r2SCAN gives Cu4 Si1 Sr1 (Cmmm) (remark: +2.11 eV and +2.06 eV on other faces) a r2SCAN adsorption energy of H relative to that of S of 1.82 eV.